Simulation summary

At the SevenNet-l3i5 (machine-learned potential) level, Fe5NiPt6 [Immm] (remark: not the ground state) shows a formation enthalpy of -0.2 eV atom⁻¹.
At the r²SCAN level, Sr4CaCd [P4/mmm] shows a formation enthalpy of -0.1 eV atom⁻¹.
At the PBEsol level, Sr3Ca3As4Sb2 [P-62m] shows a formation enthalpy of -1.0 eV atom⁻¹.
At the MACE-MPA-0 (machine-learned potential) level, BaSrP2O6 [Cm] shows a formation enthalpy of -2.5 eV atom⁻¹.
At the PBEsol level, Ca2LaInS4 [Imma] (ordered, space group Imma, 62% unlike pairs) shows a formation enthalpy of -1.7 eV atom⁻¹.
According to r²SCAN, MgBeZn2S4 [I-42m] has a formation enthalpy of -1.2 eV atom⁻¹.
According to BEEF-vdW, Zr2TiRh3 [Immm] (remark: doubtful: it includes the strain energy of another functional's geometry) has a formation enthalpy of -0.8 eV atom⁻¹.
At the HSE06 level, Cu2AuTe6 [P-31m] shows a formation enthalpy of 0.0 eV atom⁻¹.
At the HSE06 level, TaTi3V6W2 [R-3m] (ordered, space group R-3m, 38% unlike pairs) (remark: doubtful: it includes the strain energy of another functional's geometry) shows a formation enthalpy of 0.0 eV atom⁻¹.
At the PBEsol level, NbCo4Ge3 [I4/mmm] shows a formation enthalpy of -0.2 eV atom⁻¹.
According to r²SCAN+D3(BJ), HfZrTaSe6 [R3] has a formation enthalpy of -1.3 eV atom⁻¹.
According to PBEsol, NaClF6 [R-3m] has a formation enthalpy of -1.2 eV atom⁻¹.
At the r²SCAN level, AgPd2Zn [Fm-3m] (started as I4/mmm) shows a formation enthalpy of -0.3 eV atom⁻¹.
According to PBEsol, PdGa2Br4Cl2 [I4/mmm] has a formation enthalpy of -0.5 eV atom⁻¹.
According to PBE+U, Eu2Mn6Co8Ga3 [R-3m] has a formation enthalpy of 0.1 eV atom⁻¹.
At the HSE06 level, Sr4IrAg3 [R-3m] shows a formation enthalpy of -0.2 eV atom⁻¹.
At the rev-vdW-DF2 level, FeTe3 [P21/m] shows a formation enthalpy of 0.0 eV atom⁻¹.
At the HSE06 level, SiAs2O7 [P63/m] shows a formation enthalpy of -1.7 eV atom⁻¹.
At the r²SCAN level, MgMn2Hg2Te5 [Cm] (FM state) shows a formation enthalpy of -0.5 eV atom⁻¹.
At the r²SCAN level, Ti2WSi3C6 [P3m1] shows a formation enthalpy of -0.1 eV atom⁻¹.
According to HSE06, InGa4P2As3 [Imm2] has a formation enthalpy of -0.4 eV atom⁻¹.
At the vdW-DF-cx level, Ti2Zr2CN3 [R-3m] shows a formation enthalpy of -1.7 eV atom⁻¹.
According to RPA@PBEsol, MgNi2B2 [I4/mmm] (remark: doubtful: it includes the strain energy of another functional's geometry) has a formation enthalpy of -0.2 eV atom⁻¹.
According to MS2, GaNbO4 (gallium niobate) [Cmmm] (remark: doubtful: it includes the strain energy of another functional's geometry) has a formation enthalpy of -2.3 eV atom⁻¹.